| Compound | Space group | Case | Theory | Remark | Result |
|---|---|---|---|---|---|
| HfO2 | Pca21 | N on O's site, in its lowest form at each charge | DFT-r2SCAN | the supercell may bias an open shell's anisotropy; not checked against measurements | slope of the formation energy with tensile biaxial strain in the (001) plane (charge 0) -20 meV/%; slope of the formation energy with tensile strain under uniaxial stress along [100] (charge 0) -1 meV/% |
| alpha-Al2O3 | R-3c, no. 167 | Cu_i-N_O, energetically preferred configuration in each charge state | DD-r²SCAN | the supercell may bias an open shell's anisotropy; not checked against measurements | slope of the formation energy with tensile biaxial strain in the (001) plane (charge +2, Fermi level at the valence band top) 3 meV/%; slope of the formation energy with tensile strain under uniaxial stress along [100] (charge +2, Fermi level at the valence band top, minimum over orientations) -2 meV/%; slope of the formation energy with tensile strain under uniaxial stress along [100] (charge +2, Fermi level at the valence band top, maximum over orientations) 5 meV/% |
| beta-Si3N4 | P6_3/m, no. 176 | Mn_Si center, energetically preferred configuration in each charge state | DFT-r2SCAN | the supercell may bias an open shell's anisotropy; not checked against measurements | slope of the formation energy with tensile biaxial strain in the (001) plane (charge -1, Fermi level at the valence band top) -156 meV/%; slope of the formation energy with tensile strain under uniaxial stress along [100] (charge -1, Fermi level at the valence band top, minimum over orientations) -81 meV/%; slope of the formation energy with tensile strain under uniaxial stress along [100] (charge -1, Fermi level at the valence band top, maximum over orientations) 3 meV/% |
| InGaZnO4 | P2/m, no. 10 | V_Zn-W_In, cations ordered, energetically most favourable configuration at each charge | HSEsol | the supercell may bias an open shell's anisotropy; not checked against measurements | slope of the formation energy with tensile biaxial strain in the (001) plane (charge 0) -4 meV/%; slope of the formation energy with tensile strain under uniaxial stress along [100] (charge 0) -33 meV/% |
| bixbyite In2O3 | - | O_i-Ti_In, energetically preferred configuration in each charge state | DD-r²SCAN | the supercell may bias an open shell's anisotropy; not checked against measurements | slope of the formation energy with tensile biaxial strain in the (001) plane (charge +2, Fermi level at the valence band top, minimum over orientations) -51 meV/%; slope of the formation energy with tensile biaxial strain in the (001) plane (charge +2, Fermi level at the valence band top, maximum over orientations) -5 meV/%; slope of the formation energy with tensile strain under uniaxial stress along [110] (charge +2, Fermi level at the valence band top, minimum over orientations) -45 meV/%; slope of the formation energy with tensile strain under uniaxial stress along [110] (charge +2, Fermi level at the valence band top, maximum over orientations) 9 meV/% |
| α-quartz SiO2 | P3_221, no. 154 | N_O center, energetically preferred configuration in each charge state | DFT-HSE06 | the supercell may bias an open shell's anisotropy; not checked against measurements | slope of the formation energy with tensile biaxial strain in the (001) plane (charge +1, Fermi level at the valence band top) -6 meV/%; slope of the formation energy with tensile strain under uniaxial stress along [100] (charge +1, Fermi level at the valence band top, minimum over orientations) -15 meV/%; slope of the formation energy with tensile strain under uniaxial stress along [100] (charge +1, Fermi level at the valence band top, maximum over orientations) 5 meV/% |
| β-Ga2O3 | C2/m, no. 12 | Mn_Ga center, energetically preferred configuration in each charge state | DFT-HSE06 | the supercell may bias an open shell's anisotropy; not checked against measurements | slope of the formation energy with tensile biaxial strain in the (001) plane (charge +1, Fermi level at the valence band top) 57 meV/%; slope of the formation energy with tensile strain under uniaxial stress along [100] (charge +1, Fermi level at the valence band top) 20 meV/% |
| monoclinic ZrO2 | P21/c | Si on Zr's site next to a vacancy of O, in its lowest form at each charge | DFT-r2SCAN | the supercell may bias an open shell's anisotropy; not checked against measurements | slope of the formation energy with tensile biaxial strain in the (001) plane (charge -1, Fermi level at the valence band top) -34 meV/%; slope of the formation energy with tensile strain under uniaxial stress along [100] (charge -1, Fermi level at the valence band top) -89 meV/% |
| bixbyite Y2O3 | - | Ni_Y center, energetically preferred configuration in each charge state | DFT-r2SCAN | the supercell may bias an open shell's anisotropy; not checked against measurements | slope of the formation energy with tensile biaxial strain in the (001) plane (charge 0, minimum over orientations) 84 meV/%; slope of the formation energy with tensile biaxial strain in the (001) plane (charge 0, maximum over orientations) 151 meV/%; slope of the formation energy with tensile strain under uniaxial stress along [110] (charge 0, minimum over orientations) 15 meV/%; slope of the formation energy with tensile strain under uniaxial stress along [110] (charge 0, maximum over orientations) 106 meV/% |
| periclase (MgO) | - | F_O-B_Mg, energetically preferred configuration in each charge state | DD-r²SCAN | the supercell may bias an open shell's anisotropy; not checked against measurements | slope of the formation energy with tensile biaxial strain in the (001) plane (charge +1, Fermi level at the valence band top, minimum over orientations) -69 meV/%; slope of the formation energy with tensile biaxial strain in the (001) plane (charge +1, Fermi level at the valence band top, maximum over orientations) -23 meV/%; slope of the formation energy with tensile strain under uniaxial stress along [110] (charge +1, Fermi level at the valence band top, minimum over orientations) -67 meV/%; slope of the formation energy with tensile strain under uniaxial stress along [110] (charge +1, Fermi level at the valence band top, maximum over orientations) 19 meV/% |